First-principles data

| crystal | space group | system | functional | remark | result |
|---|---|---|---|---|---|
| triclinic In4Ga4Se7Te | P1 | substitutional thallium on the indium site (Tl_{In}) (site 1 of 4), 1 in 8 | rev-vdW-DF2 | doubtful: it includes the strain energy of another functional's geometry | substitution energy 0.68 eV |
| hexagonal magnesium iridium germanide MgIrGe (10-10) | P-62m | 5.7 Å film | r²SCAN | - | theoretical electronic band gap 0.00 eV |
| orthorhombic plutonium ruthenium osmium boride Pu2RuOsB8 | Amm2 | - | HSE06 | not the ground state | magnetic moment per atom 0.84 μB/atom |
| tetragonal barium zirconium oxide Ba3Zr2O6 | I4/mmm | - | PBEsol | doubtful: the average over energy may be far from the value at the Fermi level itself, and can even change the other way | DOS within ~0.4 eV of E_F 0.221 states/eV per atom |
| monoclinic ZrSnS3Se | Cm | freestanding sheet, 2 layers | r2SCAN-L | doubtful | ionization potential 6.40 eV |
| MgAgZn2Se4 | I-42m | neutral Ar interstitial, 32-atom cell | r²SCAN | - | max. displacement of host atoms 2.232 Å |
| La4SbAs2Te | P2/m | - | r2SCAN+D3(BJ) | - | DOS within ~0.4 eV of E_F 0.303 states/eV per atom |
| rhombohedral Li2TlAsI6 (11-20) | R-3 | 10.8 Å film | r²SCAN | - | ionization potential 6.36 eV |
| tetragonal intermetallic Zr5Fe4Co | P4/mmm | - | HSE06 | doubtful: it includes the strain energy of another functional's geometry | formation enthalpy -0.07 eV atom⁻¹ |
| orthorhombic tungsten boride W2B3 (010) | Imm2 | 12.3 Å film | r²SCAN | - | vacuum work function 5.00 eV |
| monoclinic indium gallium aluminum phosphide InGa2Al3P6 (100) | C2 | 11.7 Å film | HSE06 | - | nearest-neighbor distance averaged over all atoms 2.360 Å; slab thickness d between the centres of the outermost atoms 10.45 Å; minimum nearest-neighbour distance 2.328 Å |
| monoclinic intermetallic AgPdAuSn4 | P2/m | - | LDA | doubtful: it includes the strain energy of another functional's geometry | formation energy referenced to the R-3m phases of Pd2AuSn4 and Ag2AuSn4 2.327 meV/atom |